We ran M06-SX on ZnSn<sub>2</sub>SSe<sub>2</sub> [P3m1, No. 156] and found that its calculated direct band gap is 1.256 eV.
When half-Heusler AlLiGe is calculated with AM05 (remark: doubtful: the gap is so narrow that the bands may be crossed or inverted), the calculated direct band gap is 1.439 eV.